DFT results

Within DFT (LDA), Ge1 Si11 (C2) is found to have an E_form of 0.00 eV per atom. Mn2 S1 Se1 (P-6m2) (5 GPa) was studied in DFT-PBEsol, where its calculated energy gap equals 0.00 eV. Au1 Pt1 (P-6m2) was studied in DFT-PBE, where its density of electronic states g(E) within roughly 0.2 eV on either side of the Fermi level equals 0.544 states/eV per atom and its ⟨vF⟩ equals 6.730 10⁵ m/s. Within DFT-r2SCAN, Sc1 Sn2 (Fd-3m) is found to have a density of electronic states g(E) within roughly 0.2 eV on either side of the Fermi level of 1.166 states/eV per atom. Cs2 Cu1 F12 Mn3 (R-3m) was studied in DFT-r2SCAN, where its largest atomic spin magnetic moment equals 4.030 Bohr magnetons. Within BLYP, Ir1 Mo1 Ni5 W1 (Amm2) is found to have a density of electronic states g(E) within roughly 0.2 eV on either side of the Fermi level of 0.788 states/eV per atom. N3 Nb1 Ti2 (I4/mmm) (under biaxial strain of -1.2% in the (001) plane) was studied in optB88-vdW, where its density of electronic states g(E) within roughly 0.2 eV on either side of the Fermi level equals 0.415 states/eV per atom. Within DFT-PBEsol, Cr1 La1 O6 Te1 (P-31c) is found to have an E_form of -2.17 eV per atom. Within DFT-PBEsol, Hf1 O6 Pb2 Ti1 (I4mm) is found to have an E_form of -2.45 eV per atom. Within r2SCAN+D3(BJ), As1 I1 W1 (Pm) (under biaxial strain of -4.5% in the (001) plane) is found to have a length of lattice vector a of 5.960 Å, a b of 3.275 Å, a unit cell dimension c of 13.49 Å, a crystal density of 9.729 g/cm³, an average nearest-neighbor distance ⟨dNN⟩ of 2.624 Å and a smallest first-neighbour distance of iodine of 2.718 Å. Within GLLB-SC, Ba1 O3 Pb1 (Imma) (uniaxially strained by +0.5% along [100]) (remark: doubtful) is found to have an orientationally averaged effective hole mass (harmonic average) of 0.675 m_0. Co2 Pt3 Si10 (I4/mmm) (6 GPa) was studied in LAK, where its density of electronic states g(E) within roughly 0.4 eV on either side of the Fermi level equals 0.151 states/eV per atom.